DFT results

Formula	System	Theory	Remark	¹⁷O quadrupole coupling C_Q (eQV_zz/h) [MHz]
amorphous Ga-Zn oxide (Ga:Zn = 1:1)	O atom (bonded to 2 Ga and 1 Zn; to 2 Ga and 2 Zn without the defect; 3.11 Å from the defect) at interstitial H (charge +1; as a hydroxyl; nearest metals Ga at 2.4 Å, Zn at 2.6 Å, Zn at 2.9 Å, Ga at 3.2 Å and Zn at 3.2 Å)	HSE06 on r2SCAN geometries	such values missed their lab check; a learned potential made the glass; includes a lasting rearrangement of the glass	4.77
amorphous In-Ga mixed oxide with a molar In-to-Ga ratio of 2:1	O atom (bonded to 2 In and 1 Ga; to 3 In and 1 Ga without the defect; 4.00 Å from the defect) at interstitial H (charge -1; as a hydroxyl; nearest metals In at 2.6 Å, In at 2.6 Å, Ga at 2.8 Å, Ga at 2.9 Å and In at 2.9 Å)	LAK on r2SCAN geometries	such values missed their lab check; a learned potential made the glass; it may ionize in a larger cell; metals trap two of the electrons, and in HSE06 such forms are almost never as stable as charge +1; includes a lasting rearrangement of the glass	4.69
amorphous Ga-Zn mixed oxide with a molar Ga-to-Zn ratio of 2:1	O atom (bonded to 1 Ga and 2 Zn at 1.85 to 1.95 Å), quenched sample no. 7, free of defects	LAK on r2SCAN geometries	such values missed their lab check; a learned potential made the glass; the sign means little, as η is near 1	-4.86
amorphous In-Ga mixed oxide with a molar In-to-Ga ratio of 1:2	O atom (bonded to 2 In and 1 Ga; 2.81 Å from the defect) at an O vacancy holding one H (charge +1; as H on metal; the missing O was bonded to 1 In and 3 Ga; nearest metals Ga at 1.9 Å, Ga at 1.9 Å, Ga at 2.4 Å, In at 2.7 Å and Ga at 3.2 Å)	HSE06 on r2SCAN geometries	such values missed their lab check; a learned potential made the glass	5.27